DFT results

With r²SCAN, we obtain for a neutral oxygen-site vacancy (site 3 of 6) in MgCd3Zn2O6 (Pm, monoclinic) (24-atom cell) an average displacement of first-nearest-neighbor atoms away from the defect site of -0.151 Å and a maximum host-atom displacement of 0.294 Å.

With HSE06, we obtain for Pb7S5SeTe (Cm, monoclinic) a unit-cell parameter a of 7.437 Å, a lattice parameter b of 4.294 Å and a c-axis lattice parameter of 24.69 Å.

With WC, we obtain for Rh4Pt5Zn(1 0 1) (P4/mmm, tetragonal) (8.1 Å film) (remark: doubtful: it includes the strain energy of another functional's geometry) a γ_surf of 2.5 J/m2.

Calculations on a neutral Zn vacancy (site 5 of 7) in MgZn7O8 (Cm) (32-atom cell) with mBEEF (remark: doubtful: the moment doesn't fit the electron count, so bands are partly filled on this k-mesh) yield a cell spin magnetic moment of 1.811 μ_B and a maximum atom-resolved spin moment of 0.431 μ_B.

With GAM, we obtain for a lead-on-hafnium substitution (site 2 of 2) in Hf3Ti4N7 (R-3m, rhombohedral) (16.7% Pb) an average DOS within approximately ±0.4 eV of the Fermi level of 0.348 states/eV per atom.

With r²SCAN, we obtain for a neutral platinum antisite on the yttrium site in Y2Pt9Ag (P4/mmm, tetragonal) (24-atom cell, from the pure elements) (remark: doubtful) a defect formation enthalpy ΔHf of 4.5 eV.

Calculations on InGa3AsSb3(0 1 0) (Cm, monoclinic) (5.5 Å film) with r²SCAN yield an average nearest-neighbor distance ⟨dNN⟩ of 2.802 Å, a z_max − z_min of the slab's atomic positions of 3.552 Å and a minimum interatomic distance of 2.623 Å.

With r²SCAN, we obtain for CaPd2Sn (P6_3/mmc, hexagonal) a unit-cell parameter a of 4.566 Å, a c-axis lattice parameter of 9.207 Å, a D_calc of 7.423 g/cm3, an average nearest-neighbor distance ⟨dNN⟩ of 2.780 Å and a minimum interatomic distance of 2.718 Å.

Calculations on a neutral Rh vacancy (12-fold site) in YRh3P (I4mm) (25-atom cell, from the pure elements) with PBEsol yield a defect formation enthalpy ΔHf of 2.0 eV.

With r²SCAN, we obtain for a neutral oxygen-site vacancy in Sc2ZrO (Cmmm, orthorhombic) (36-atom cell, from the pure elements) a defect formation enthalpy ΔHf of 6.3 eV.

Calculations on a neutral nickel antisite on the silver site in Co4Ni3Ag (P2/m, monoclinic) (32-atom cell, from the pure elements) with MACE-MPA-0 (machine-learned potential) yield a defect formation enthalpy ΔHf of -1.2 eV.

With HSE06, we obtain for a (110) slab of GdHg (about 13 Å thick, with Mn for the outermost Gd) a work function φ of 3.8 eV.

Calculations on an arsenic-on-germanium substitution (next to 1 Ge, 1 Si and 2 Sn) in Si3Ge2Sn (Cm, monoclinic) (1 in 12) with r²SCAN yield a unit-cell parameter a of 13.37 Å, a lattice parameter b of 4.012 Å, a c-axis lattice parameter of 5.723 Å, a ⟨dNN⟩ (dopant site, 4-fold coordination) of 2.561 Å and a change in average atomic volume of -0.061 %.

Calculations on a magnesium-on-titanium substitution in C15 TiCo2 (1 in 8) with LDA (remark: doubtful: it includes the strain energy of another functional's geometry) yield a substitution energy of 1.0 eV.

With rev-vdW-DF2, we obtain for Rh5Cu(1 0 1) (P4/mmm, tetragonal) (10.4 Å film) (remark: doubtful: it includes the strain energy of another functional's geometry) a γ_surf of 2.6 J/m2.

Calculations on Na2AlF5 (C2/m, monoclinic) with SevenNet-0+D3(BJ) (machine-learned potential) yield a mean atomic volume of 12 Å3/atom.